Calculated properties

r2SCAN+rVV10 gives a single W adatom at a close-packed step of Nb(110) (remark: this method missed its lab check on barriers; the adatom is metastable, as it's lower once it enters or rearranges the surface; the slab's magnetism may be an artefact) a hopping barrier along the step's foot of 0.487 eV.
RPBE predicts that an isolated Ag adatom at the A step of stepped Hf(0001) (square microfacet) (remark: the same calculation in r2SCAN+rVV10 missed its lab check on barriers; the program warned about an electronic state; the slab's magnetism may be an artefact) has a hopping barrier along the step's foot of 0.244 eV.